First-principles data

1. Sn2OIF in Cccm, orthorhombic, gap: HSE06, wavelength: 248, period: 100, width: 30, height: 150: r2SCAN with the gap of HSE06, with independent particles n (film, λ = 248 nm) 2.83, extinction coefficient κ of the film at a wavelength of 248 nm 1.85
2. MgNb2N3 in P63/mcm, hexagonal, gap: HSE06, wavelength: 248, period: 100, width: 27, height: 150: r2SCAN, with independent particles n (film, λ = 248 nm) 2.72, extinction coefficient κ of the film at a wavelength of 248 nm 1.65
3. BaTa3Nb5O14 in Pmc21, orthorhombic, gap: own, wavelength: 248, period: 100, width: 30, height: 150: r2SCAN, with independent particles n (film, λ = 248 nm) 2.98, extinction coefficient κ of the film at a wavelength of 248 nm 1.24
4. VMoO5F in P21, gap: HSE06, wavelength: 248, period: 100, width: 30, height: 150: r2SCAN with the gap of HSE06, with independent particles n (film, λ = 248 nm) 2.96, extinction coefficient κ of the film at a wavelength of 248 nm 1.36
5. KBaPb2Hf2TiTaS12 in Pm, monoclinic, gap: own, wavelength: 248, period: 100, width: 30, height: 150: r2SCAN, with independent particles n (film, λ = 248 nm) 2.52, extinction coefficient κ of the film at a wavelength of 248 nm 1.74
6. NaVN2 in I-42d, tetragonal, gap: HSE06, wavelength: 248, period: 100, width: 30, height: 150: r2SCAN with the gap of HSE06, with independent particles n (film, λ = 248 nm) 2.01, extinction coefficient κ of the film at a wavelength of 248 nm 1.16
7. alpha-SnO in P4/nmm, tetragonal, gap: G0W0, wavelength: 248, period: 100, width: 30, height: 150: r2SCAN with the gap of G0W0 from r2SCAN, with independent particles n (film, λ = 248 nm) 2.59, extinction coefficient κ of the film at a wavelength of 248 nm 1.59
8. V3SbO10 in P1, gap: HSE06, wavelength: 248, period: 100, width: 27, height: 150: r2SCAN+rVV10 with the gap of HSE06, with independent particles n (film, λ = 248 nm) 2.73, extinction coefficient κ of the film at a wavelength of 248 nm 1.75
9. Ba2SrOs3Ir3B6 in I-4m2, gap: HSE06, wavelength: 248, period: 100, width: 27, height: 150: r2SCAN, with independent particles n (film, λ = 248 nm) 2.74, extinction coefficient κ of the film at a wavelength of 248 nm 1.63
10. MgIn2Te4 in I-4, tetragonal, gap: G0W0, wavelength: 248, period: 100, width: 30, height: 150: r2SCAN+rVV10 with the gap of G0W0 from r2SCAN, with independent particles n (film, λ = 248 nm) 2.88, extinction coefficient κ of the film at a wavelength of 248 nm 1.71
11. BaZrS3 in P63/mmc, hexagonal, gap: HSE06, wavelength: 248, period: 100, width: 30, height: 150: r2SCAN+U with the gap of HSE06, with independent particles n (film, λ = 248 nm) 2.26, extinction coefficient κ of the film at a wavelength of 248 nm 1.39
12. LiLa3Se4 in I4/mmm, gap: HSE06, wavelength: 248, period: 100, width: 30, height: 150: r2SCAN, with independent particles n (film, λ = 248 nm) 2.75, extinction coefficient κ of the film at a wavelength of 248 nm 1.44
13. CdV2O6 in Pbcn, orthorhombic, gap: own, wavelength: 248, period: 100, width: 30, height: 150: r2SCAN+U, with independent particles n (film, λ = 248 nm) 2.06, extinction coefficient κ of the film at a wavelength of 248 nm 1.30
14. BaHfS3 in P63/mmc, hexagonal, gap: own, wavelength: 248, period: 100, width: 30, height: 150: r2SCAN, with independent particles n (film, λ = 248 nm) 2.44, extinction coefficient κ of the film at a wavelength of 248 nm 1.37
15. Ba2Bi6O8Se3 in P-4m2, gap: HSE06, wavelength: 248, period: 100, width: 30, height: 150: r2SCAN with the gap of HSE06, with independent particles n (film, λ = 248 nm) 2.24, extinction coefficient κ of the film at a wavelength of 248 nm 1.75
16. WO3 in R-3c, gap: G0W0, wavelength: 248, period: 100, width: 30, height: 150: r2SCAN with the gap of G0W0 from r2SCAN, with independent particles n (film, λ = 248 nm) 2.38, extinction coefficient κ of the film at a wavelength of 248 nm 1.55